| Compound | Symmetry | Theory | Remark | ΔE<sub>f</sub> [eV/atom] |
|---|---|---|---|---|
| BiRuF<sub>6</sub> | R-3, rhombohedral | r2SCAN meta-GGA | - | -2.15 |
| Li<sub>5</sub>NBr<sub>2</sub> | Immm, orthorhombic | PET-OMAD-S+D3(BJ) (machine-learned potential) | - | -1.15 |
| Sb<sub>4</sub>SSe<sub>5</sub> | C2/m, monoclinic | AM05 | doubtful: it includes the strain energy of another functional's geometry | -0.20 |
| Sr<sub>3</sub>MgO<sub>4</sub> | Pm-3m, cubic | DFT (PBEsol) | - | -2.61 |
| Ta4Mo3 | R3m | TM | doubtful: it includes the strain energy of another functional's geometry | -0.10 |
| Fe<sub>2</sub>Co<sub>2</sub>Si | R-3m, rhombohedral | DFT-LDA | - | -0.32 |
| SrVCoP<sub>2</sub> | I-4m2, tetragonal | DFT (PBEsol) | - | -0.88 |
| RbB<sub>2</sub>VO<sub>6</sub> | Pmn2<sub>1</sub>, orthorhombic | PBE+U | - | -2.62 |